Compound	Symmetry	System	Method	Remark	Result
ruthenium aluminide (RuAl)	Pm-3m, No. 221	freestanding 1.48 nm (110) film, 7 monolayers, 300 K, transport along [001]	r2SCAN meta-GGA	not checked against measurements; magnetic here, unlike the bulk, perhaps spuriously; functionals differ widely on its moments	ballistic electrical conductance per unit transverse length 21.0 G₀/nm; Sharvin conductance per unit area 1.10 ×10¹⁵ S/m²; conductance per unit cross section relative to bulk in the ballistic limit 0.869; (σ/τ)/(σ/τ)_bulk at equal constant τ 0.722; ratio of majority-spin to total ballistic conductance 51 %
MoSi2	I4/mmm	free-standing 0.78 nm thick (001) film, 6 atomic layers, both faces Si-terminated and cut 1.29 Å above the next Mo layer, with 9.7 O atoms/nm² adsorbed in an ordered layer on the top face, 300 K, current along [010]	RPBE on rescaled r2SCAN geometries	not checked against measurements; partly reconstructed from the ideal cut	ballistic electrical conductance per unit width with a rigid -0.2 eV shift of the Fermi level 4.00 G₀/nm; ballistic electrical conductance per unit width with a rigid -0.1 eV shift of the Fermi level 3.68 G₀/nm; ballistic electrical conductance per unit width with a rigid +0.1 eV shift of the Fermi level 3.41 G₀/nm; ballistic electrical conductance per unit width with a rigid +0.2 eV shift of the Fermi level 4.87 G₀/nm
TiSi2	Fddd	free-standing 1.7 nm thick (001) film, with a the shortest axis and c the longest, 8 atomic layers, with 5.1 F atoms/nm² adsorbed in an ordered layer on the top face, 300 K, current along [1-10]	r2SCAN meta-GGA	not checked against measurements	ballistic electrical conductance per unit width with a rigid -0.2 eV shift of the Fermi level 10.7 G₀/nm; ballistic electrical conductance per unit width with a rigid -0.1 eV shift of the Fermi level 9.73 G₀/nm; ballistic electrical conductance per unit width with a rigid +0.1 eV shift of the Fermi level 9.34 G₀/nm; ballistic electrical conductance per unit width with a rigid +0.2 eV shift of the Fermi level 9.76 G₀/nm
WSi2	I4/mmm	free-standing 0.78 nm thick (001) film, 6 atomic layers, both faces Si-terminated and cut 1.29 Å above the next W layer, 300 K, current along [010]	RPBE on rescaled r2SCAN geometries	not checked against measurements	ballistic electrical conductance per unit width with a rigid -0.2 eV shift of the Fermi level 7.27 G₀/nm; ballistic electrical conductance per unit width with a rigid -0.1 eV shift of the Fermi level 5.32 G₀/nm; ballistic electrical conductance per unit width with a rigid +0.1 eV shift of the Fermi level 7.42 G₀/nm; ballistic electrical conductance per unit width with a rigid +0.2 eV shift of the Fermi level 7.55 G₀/nm
PtAl	P2_13, No. 198	freestanding 0.49 nm (100) film, thickness: 4 atomic layers, termination on both faces: Al/Pt cut 0.92 Å above the next Al/Pt layer, temperature: 300 K, current direction: more conductive in-plane <100>	RPBE on rescaled r2SCAN geometries	not checked against measurements	ballistic electrical conductance per unit width with a rigid -0.2 eV shift of the Fermi level 5.64 G₀/nm; ballistic electrical conductance per unit width with a rigid -0.1 eV shift of the Fermi level 5.33 G₀/nm; ballistic electrical conductance per unit width with a rigid +0.1 eV shift of the Fermi level 4.42 G₀/nm; ballistic electrical conductance per unit width with a rigid +0.2 eV shift of the Fermi level 4.50 G₀/nm
tantalum phosphide (TaP)	I4_1md, No. 109	freestanding 0.43 nm (112) film, [1-10] transport at 300 K, 4 atomic planes, top and bottom surfaces differ, upper one terminated by Ta	PBEsol on rescaled r2SCAN geometries	not checked against measurements; very sensitive to the Fermi level	ballistic electrical conductance per unit width with a rigid -0.2 eV shift of the Fermi level 2.91 G₀/nm; ballistic electrical conductance per unit width with a rigid -0.1 eV shift of the Fermi level 1.41 G₀/nm; ballistic electrical conductance per unit width with a rigid +0.1 eV shift of the Fermi level 1.05 G₀/nm; ballistic electrical conductance per unit width with a rigid +0.2 eV shift of the Fermi level 1.92 G₀/nm
Ru	P63/mmc	free-standing 0.95 nm thick (11-20) film, 7 atomic layers, 300 K, current along [1-100]	r2SCAN meta-GGA	not checked against measurements; magnetic here, unlike the bulk, perhaps spuriously; functionals differ widely on its moments	ballistic electrical conductance per unit transverse length 9.90 G₀/nm; Sharvin conductance per unit area 0.809 ×10¹⁵ S/m²; conductance per unit cross section relative to bulk in the ballistic limit 0.576; (σ/τ)/(σ/τ)_bulk at equal constant τ 0.235; ratio of majority-spin to total ballistic conductance 56 %
molybdenum phosphide (MoP)	P-6m2, No. 187	freestanding 1.43 nm (0001) film, 9-atomic-layer slab, Mo termination on both surfaces, 300 K, current ∥ [11-20]	PBEsol + non-self-consistent spin-orbit coupling on rescaled r2SCAN geometries	not checked against measurements	ballistic electrical conductance per unit transverse length 11.0 G₀/nm; Sharvin conductance per unit area 0.599 ×10¹⁵ S/m²; conductance per unit cross section relative to bulk in the ballistic limit 0.954; (σ/τ)/(σ/τ)_bulk at equal constant τ 0.563
cobalt (Co)	P6_3/mmc, No. 194	freestanding 1.06 nm (10-10) film, 10-atomic-layer slab, Co termination on both sides, each cut 0.71 Å above the adjacent layer, 300 K, current ∥ [0001]	GGA-PBEsol	not checked against measurements	ballistic electrical conductance per unit transverse length 14.2 G₀/nm; Sharvin conductance per unit area 1.03 ×10¹⁵ S/m²; conductance per unit cross section relative to bulk in the ballistic limit 0.746; (σ/τ)/(σ/τ)_bulk at equal constant τ 0.652; ratio of majority-spin to total ballistic conductance 38 %
Al3Sc	Pm-3m	free-standing 1.18 nm thick (111) film, 5 atomic layers, with 3.5 N atoms/nm² adsorbed in an ordered layer on the top face, 300 K, current along [1-21]	RPBE on rescaled r2SCAN geometries	not checked against measurements	ballistic electrical conductance per unit width with a rigid -0.2 eV shift of the Fermi level 5.62 G₀/nm; ballistic electrical conductance per unit width with a rigid -0.1 eV shift of the Fermi level 5.48 G₀/nm; ballistic electrical conductance per unit width with a rigid +0.1 eV shift of the Fermi level 4.31 G₀/nm; ballistic electrical conductance per unit width with a rigid +0.2 eV shift of the Fermi level 4.62 G₀/nm
titanium nitride (TiN)	Fm-3m, No. 225	freestanding 2.99 nm (110) film, 20 monolayers, 300 K, transport along [001]	RPBE on rescaled r2SCAN geometries	not checked against measurements	ballistic electrical conductance per unit transverse length 38.6 G₀/nm; Sharvin conductance per unit area 0.989 ×10¹⁵ S/m²; conductance per unit cross section relative to bulk in the ballistic limit 0.900; (σ/τ)/(σ/τ)_bulk at equal constant τ 0.799
trimolybdenum silicide (Mo3Si)	Pm-3n, No. 223	freestanding 0.78 nm (110) film, 9-atomic-layer slab, Si termination on both surfaces, 300 K, current ∥ [1-10]	PBEsol on rescaled r2SCAN geometries	not checked against measurements	ballistic electrical conductance per unit transverse length 5.22 G₀/nm; Sharvin conductance per unit area 0.523 ×10¹⁵ S/m²; conductance per unit cross section relative to bulk in the ballistic limit 0.678; (σ/τ)/(σ/τ)_bulk at equal constant τ 0.423